{"formula": "SnZn2F6", "sg": "P-62m", "xc": "SevenNet-0 (machine-learned potential)", "lowest optical phonon at the zone centre (negative if imaginary) [cm⁻¹]": 71.83}